r2SCAN + defect scattering theory gives fluorine displaced off-center from the aluminum lattice site in Mo<sub>3</sub>Al (Pm-3n, #223) (remark: not checked against measurements) a residual resistivity per atomic percent in the dilute limit of 21.4 μΩ cm per at.%.

r2SCAN + defect scattering theory predicts that a phosphorus substitutional (PAl) in Al (aluminium) (Fm-3m, #225) has a residual resistivity per atomic percent in the dilute limit of 2.44 μΩ cm per at.%.

LAK + defect scattering theory gives interstitial Al in Ni2Al3 (P-3m1) (remark: not checked against measurements) an orientationally averaged specific residual resistivity (dilute limit) of 4.15 μΩ cm per at.%.

r2SCAN + defect scattering theory gives an aluminum vacancy (VAl) in Pt<sub>2</sub>Al<sub>3</sub> (P-3m1, #164) (Wyckoff position 1a of Al) (remark: not checked against measurements; spin-orbit coupling would change it) an orientationally averaged specific residual resistivity (dilute limit) of 16.5 μΩ cm per at.%, a Δρ<sub>0</sub>,a/c in the dilute limit of 12.5 μΩ cm per at.% and a dilute-limit defect resistivity per at.% for current along c of 24.3 μΩ cm per at.%.